DFT results

At the DFT (PBEsol) level, Ca2SnTiO6 (P4/mmm) shows a heat of formation of -2.67 eV per atom.
At the optB86b-vdW level, InAlO3 (R32) (remark: doubtful: it includes the strain energy of another functional's geometry) shows a heat of formation of -2.44 eV per atom.
According to DFT (PBEsol), Ba2AsNbO6 (P4/mmm) has a heat of formation of -2.56 eV per atom.
At the DFT (PBE) level, BaCaF4 (P4/mmm) shows a heat of formation of -3.87 eV per atom.